First-principles data

V$_{2}$WNbO$_{8}$ (space group Cmm2), spins ferromagnetic by DFT-r2SCAN => magnetic moment 0.26 μB/atom
AlNbO4 (space group P2/c) by SevenNet-l3i5 (machine-learned potential) => bulk modulus 195 GPa
Ga$_{3}$Al$_{5}$Au$_{4}$ (space group P-42m), P-42m order with 58% unlike pairs by SCAN => density of states within about 0.4 eV of the Fermi level 0.313 states/eV per atom
PtSn$_{2}$TiS$_{8}$ (space group P2/m), -1.5% uniaxial strain along [100] by PBE+D3(BJ) => density of states within about 0.4 eV of the Fermi level 0.161 states/eV per atom, energy relative to the unstrained cell 1.925 meV/atom, uniaxial stress, positive in tension -1.870 GPa